Si_2O≡Si dangling bond near the interface in Si(001)/SiO2/HfO2, 0.5 Å into the Si from interface 4, the lower (001) face of Si against SiO2, total charge 0, reaction: Si-F → bare Si + F in a nearby bond by RPBE + transition-state theory with a kT/h prefactor (remark: one path at one site in one model; the bonds that change differ from those named; not checked against measurements) → log10 of the forward rate per second (at 125 °C) -19.2, log10 of the forward rate per second (at 400 °C) -5.9, log10 of the reverse rate per second (at 125 °C) 6.8, log10 of the reverse rate per second (at 400 °C) 9.6
a regular Al-O bond near the interface of Al2O3 on GaN(0001), 1.6 Å into the amorphous Al2O3 from interface 1, the Ga face, (0001), of GaN against Al2O3, total charge 0, reaction: among the atoms of Al-O + HF, a step that breaks O-Al, Al-O and O-Al and forms Ga-O, O-Al, O-Al, O-Al, Al-O and Al-F by RPBE + transition-state theory with a kT/h prefactor (remark: one path at one site in one model; a more direct path may be much lower; not checked against measurements) → log10 of the forward rate per second (at 125 °C) 1.5, log10 of the forward rate per second (at 400 °C) 6.4, log10 of the reverse rate per second (at 125 °C) -0.4, log10 of the reverse rate per second (at 400 °C) 5.3